Computed values

Compound, Space group, Case, Method, Surface energy per unit area [J/m^2]
tetragonal Ge2SiO6, #136, (110) face, DFT-r2SCAN, 1.20
LaMo2Al20, Fd-3m, (331) surface, DFT-r2SCAN, 1.14
L12 Mn3Ir, Pm-3m, (221) surface, DFT-r2SCAN, 2.11
Co2GaGe, P-6m2, (20-21) surface, DFT-r2SCAN, 1.16
hexagonal BaAgAs (barium silver arsenide), #194, (10-11) face, DFT-r2SCAN, 0.70
orthorhombic Ga2O3 (gallium oxide), #70, (013) face, DFT-r2SCAN, 0.85
monoclinic Ta6C5 (tantalum carbide), #12, (131) face, DFT-r2SCAN, 1.95
tetragonal Ba4Ti3TaO12 (barium titanium tantalum oxide), #123, (001) face, DFT-r2SCAN, 1.19